Calculated properties

Ir1 Os1 Sb1 Sn1 Ta2 [No. 160]
functional: r2SCAN+rVV10
bulk modulus: 206 GPa

CuPt-type In0.5Al0.5P
functional: r²SCAN
bulk modulus: 78 GPa

LaBN2 [P21]
functional: r²SCAN
bulk modulus: 123 GPa

Sn3SbAs2 [I4/mmm]
functional: r2SCAN+rVV10
bulk modulus: 67 GPa